SevenNet-l3i5+D3(BJ) (machine-learned potential) gives BaSrS2O8 in P-3m1 a C44 of 26.53 GPa and a Hill-averaged Poisson ratio of 0.334.
r2SCAN+D3(BJ) gives arsenic-site germanium in Al₆N₅As in R3 (substitution level 1/4) a M_tot per cell of 1 μB and a largest local spin magnetic moment μ_spin of 0.218 μB.
HSE06 hybrid DFT predicts that a neutral tellurium antisite on the yttrium site (next to 3 In, 2 Te and 10 Y) in Y₁₀In₃Te₃ in P6̄2m (32 atoms per supercell, pure elements as reference) (remark: doubtful: it includes the strain energy of another functional's geometry) has an E_form of 1.05 eV.
BEEF-vdW gives titanium-site bismuth (7-fold site) in Ti₅Se₄ in I4/m (6.67% Bi substitution) a DOS within ~0.4 eV of EF of 0.756 states/eV per atom.
PET-OMat-S (machine-learned potential) predicts that chlorine-site bromine in Ba₃Tb₂O₅Cl₂ in I4/mmm (substitution level 1/4) has an energy of substitution of 0.59 eV.
HSE06 hybrid DFT gives MgYSc₂Zn₄ in R3̄m a C33 of 109.3 GPa, a C44 of 34.38 GPa and a Hill-averaged Poisson ratio of 0.276.
r2SCAN meta-GGA gives a (101̄0)-oriented surface of Ti₆PtTe₂ in P6̄2m (18.7 Å thick film) a surface energy σ of 1.34 J m⁻².
HSE06 hybrid DFT gives Mg4La4N4S3O in Cm a calculated bandgap of 1.14 eV.
DFT (PBEsol) predicts that VPt₈ in I4/mmm has a DOS within ~0.4 eV of EF of 1.017 states/eV per atom.
DFT-LDA predicts that a (0001) film of Pt2Au (about 14 Å thick ({111} on the underlying cubic axes), with Ir for the outermost Pt) has a DOS within ~0.2 eV of EF of 1.696 states/eV per atom.
DFT-LDA gives a (101)-oriented surface of Tl₂SeBr₆ in I4/m (11.8 Å thick film) a calculated smallest valence-to-conduction band gap at the same k-point of 1.900 eV.
MACE-MPA-0 (machine-learned potential) predicts that a neutral manganese antisite on the palladium site (site 1 of 5) in MgMnPd₁₄ in P4/mmm (32 atoms per supercell, pure elements as reference) has an E_form of -1.05 eV.